VNi8 in I4/mmm by MEAM (force field) -> cell volume per atom 11 A^3/atom